Calculated properties

a-In-Zn-O (cation ratio In:Zn = 1:5), Zn atom (neighbours O at 1.93, 1.94 and 2.02 Å; H at 1.69 Å; nearest metal Zn at 2.70 Å; 1.69 Å from the defect) at an O vacancy holding one H (charge +1; as H on metal; the missing O was bonded to 1 In and 3 Zn; nearest metals Zn at 2.0 Å, Zn at 2.2 Å, In at 2.6 Å, Zn at 2.7 Å and Zn at 3.2 Å) | LAK on r²SCAN geometries (remark: such values missed their lab check; a learned potential made the glass) | ⁶⁷Zn quadrupolar coupling constant C_Q 12.6 MHz | electric-field-gradient (EFG) asymmetry η 0.52
amorphous In-Ga-Zn oxide (In:Ga:Zn = 2:1:3), Zn atom (bonded to 4 O; 3.69 Å from the defect) at interstitial H (charge -1; as H on metal; nearest metals In at 1.8 Å, Zn at 2.4 Å, Zn at 2.5 Å, In at 2.8 Å and Zn at 3.0 Å) | HSE06 on r²SCAN geometries (remark: such values missed their lab check; a learned potential made the glass; usually not the lowest form at this charge) | ⁶⁷Zn quadrupolar coupling constant C_Q -27.7 MHz
a-In-Zn-O (cation ratio In:Zn = 1:2), Zn atom (bonded to 4 O at 1.98 to 1.99 Å), no defects, quench #7 | HSE06 on r²SCAN geometries (remark: such values missed their lab check; a learned potential made the glass; the sign means little, as η is near 1) | ⁶⁷Zn quadrupolar coupling constant C_Q 11.9 MHz
a-Ga-Zn-O (cation ratio Ga:Zn = 1:1), Zn atom (bonded to 5 O at 2.00 to 2.13 Å), no defects, quench #5 | HSE06 on r²SCAN geometries (remark: such values missed their lab check; a learned potential made the glass) | ⁶⁷Zn quadrupolar coupling constant C_Q 25.0 MHz
a-In-Zn-O (cation ratio In:Zn = 1:3), Zn atom (bonded to 4 O; 3.61 Å from the defect) at interstitial H (charge -1; as a hydroxyl; nearest metals Zn at 2.3 Å, Zn at 2.4 Å, Zn at 2.4 Å, In at 2.7 Å and Zn at 2.8 Å) | HSE06 on r²SCAN geometries (remark: such values missed their lab check; a learned potential made the glass; it may ionize in a larger cell; metals trap two of the electrons, and in HSE06 such forms are almost never as stable as charge +1; includes a lasting rearrangement of the glass) | ⁶⁷Zn quadrupolar coupling constant C_Q -16.9 MHz
amorphous 1:3:2 indium-gallium-zinc oxide, Zn atom (bonded to 4 O; 2.63 Å from the defect) at interstitial H (charge +1; as a hydroxyl; nearest metals Ga at 2.4 Å, Zn at 2.6 Å, In at 3.0 Å, Ga at 3.1 Å and Zn at 3.3 Å) | HSE06 on r²SCAN geometries (remark: such values missed their lab check; a learned potential made the glass) | ⁶⁷Zn quadrupolar coupling constant C_Q 14.7 MHz
amorphous In-Ga-Zn oxide (In:Ga:Zn = 1:4:1), Zn atom (bonded to 4 O; to 5 O without the defect; 1.81 Å from the defect) at an O vacancy (charge 0; the missing O was bonded to 1 In, 1 Ga and 2 Zn; nearest metals Zn at 1.7 Å, In at 1.7 Å, Zn at 1.8 Å, Ga at 2.4 Å and Ga at 3.6 Å) | HSE06 on r²SCAN geometries (remark: such values missed their lab check; a learned potential made the glass; the sign means little, as η is near 1) | ⁶⁷Zn quadrupolar coupling constant C_Q -17.9 MHz
amorphous InGaZnO4 of low density (5.53 g/cm³), Zn atom (bonded to 4 O; 1.51 Å from the defect) at an O vacancy (charge +2; the missing O was bonded to 1 In, 1 Ga and 2 Zn; nearest metals Zn at 1.5 Å, Ga at 2.3 Å, In at 2.4 Å, Ga at 3.2 Å and Zn at 3.3 Å) | r2SCAN (remark: such values missed their lab check; a learned potential made the glass) | ⁶⁷Zn quadrupolar coupling constant C_Q -17.0 MHz | electric-field-gradient (EFG) asymmetry η 0.50